Calculated properties

Q: What does DFT-PBEsol give for Fe3Pd5 (P4/mmm) (-2.4% uniaxial strain along [100], other dimensions held)?
A: The density of states within about 0.2 eV of the Fermi level is 0.678 states/eV per atom, the spin polarisation near the Fermi level is -50.49 %, the largest spin moment on one atom is 2.966 μB, the energy relative to the unstrained cell is 8.771 meV/atom and the uniaxial stress, positive in tension is -8.990 GPa.

Task: estimate the DFT-PBEsol result for Cu₄Nb₂Ti₃ (P3̄m1, trigonal).
Answer: density of states within about 0.2 eV of the Fermi level 1.412 states/eV per atom, elastic constant C11 204.1 GPa, elastic constant C12 144.8 GPa, elastic constant C13 120.9 GPa, elastic constant C33 219.9 GPa and elastic constant C44 24.41 GPa

Q: What does DFT-PBEsol give for MnPtZn₂ (P4/mmm, tetragonal) (P = 2.5 GPa)?
A: The density of states within about 0.2 eV of the Fermi level is 0.585 states/eV per atom, the mean Fermi velocity is 4.739 10⁵ m/s, the spin polarisation near the Fermi level is -49.91 % and the largest spin moment on one atom is 3.364 μB.

Q: What does DFT-HSE06 give for B₅NPSb₃ (Cm, monoclinic)?
A: The density of states within about 0.2 eV of the Fermi level is 0.016 states/eV per atom.

Task: estimate the vdW-DF-C09 result for Pt₂S₃Se₃Ta (Cm, monoclinic).
Answer: density of states within about 0.2 eV of the Fermi level 0.508 states/eV per atom

Task: estimate the SG4 result for Al₃CuPt₄ (Pmmm, orthorhombic) (P = 1.5 GPa).
Answer: density of states within about 0.2 eV of the Fermi level 0.255 states/eV per atom

Q: What does DFT-PBEsol give for Al₂Cu₂InSc₂Sn (Cmmm, orthorhombic)?
A: The density of states within about 0.2 eV of the Fermi level is 0.453 states/eV per atom, the shear modulus (Hill average) is 58.38 GPa, the Young's modulus (Hill average) is 144.8 GPa, the Poisson's ratio (Hill average) is 0.240, the longitudinal speed of sound in a polycrystal is 5.325 km/s and the transverse speed of sound in a polycrystal is 3.114 km/s.

Q: What does DFT-PBEsol give for RbKAuBr4 (Pmmm)?
A: The density of states within about 0.2 eV of the Fermi level is 0.363 states/eV per atom.